First-principles data

bare Ru(0001), Pt atom (bonded to 6 C, and to Ru of the surface) of intact adsorbed Pt(MeCp)Me3, coverage 0.99 per nm²
functional: RPBE ΔSCF on r²SCAN+rVV10 geometries
remark: its lab check passed, but had no case like this; partly dissociated, with a bond stretched by over 18%; its calibration, in a metal, may not carry over; at best metastable, as a reacted form is lower; less sure for a transition metal in a compound
Pt 4f7/2 core-electron binding energy (CEBE) from E_F on a scale anchored to one measured line: 72.87 eV

bare Pt(111), surface Pt atom (bonded to 9 Pt, and to Cl of the adsorbate; level with the adsorbate-free surface's top heavy atom; one of 4 alike) beside the adsorbed product of the step HfCl4 → HfCl3* + Cl*, coverage 0.94 per nm²
functional: RPBE ΔSCF on r²SCAN+rVV10 geometries
remark: its lab check passed, but had no case like this; the program warned about the relaxation's electronic state; the product may have lower forms
Pt 4f7/2 core-electron binding energy (CEBE) from E_F on a scale anchored to one measured line: 70.92 eV
Pt 4f7/2 binding energy shift relative to the substrate peak: -0.14 eV